Computed values

1. monoclinic ordered SbAsSe1.5Te1.5 [Pm, #6], uniaxial strain ∥ [100]: +1.2%: PBE+D3(BJ) (remark: doubtful: the gap is so narrow that the bands may be crossed or inverted) theoretical smallest direct gap 0.314 eV
2. CaMgOS [R3m], at 5 GPa: PBEsol theoretical smallest direct gap 2.209 eV